First-principles data

SbPS4 (No. 2), Te_{Sb} defect, 2i site at (0.14, 0.98, 0.34) by r2SCAN+rVV10 with HSE06 band edges → zero phonon line (electron capture at charge 0) 1.41 eV, relaxation energy (electron capture at charge 0) 0.71 eV, mean phonon energy (electron capture at charge 0) 29 meV, lower bound on the Huang Rhys factor (electron capture at charge 0) 24.9, classical barrier to nonradiative capture (electron capture at charge 0) 0.17 eV, emission peak if radiative (electron capture at charge 0) 0.70 eV
Sc5Ag4In (P4/mmm), (110) surface, ending in Sc5Ag4In over Sc5Ag4In by r2SCAN → work function 3.73 eV
V2O3(SeO4)2 (No. 15), Li_{i} defect by r2SCAN with HSE06 band edges → transition level above valence band (+1/0) 2.90 eV, transition level below conduction band (+1/0) 0.83 eV
Bi4Ge3O12 (No. 220), Al_{Ge} defect by r2SCAN with HSE06 band edges (remark: further charges may be stable) → transition level above valence band (0/-1) 0.76 eV, transition level below conduction band (0/-1) 4.20 eV
BeCN2 (I-42d), Si on N's site by r2SCAN with HSE06 band edges → unpaired electrons (charge +3) 0.00, unpaired electrons (charge +2) 1, unpaired electrons (charge +1) 0.00, unpaired electrons (charge 0) 1, unpaired electrons (charge -1) 0.00
Sr5Ta4O15 (P-3c1), Sr migration by the vacancy mechanism, charge: 2, path: the easiest by r2SCAN on a learned potential's paths → migration barrier 0.67 eV
corundum (Al2O3), Cl_{O}-Ga_{Al} pair by r2SCAN (remark: some electrons of Ga_Al(-2) may be the host's own) → binding energy (positive if they attract) (Cl_O(+1) + Ga_Al(-2) → Cl_O–Ga_Al(-1)) 1.94 eV
Sr3BiO6 (P21/c), (11-3) surface, ending in O over 2 O by r2SCAN → surface energy 0.43 J/m2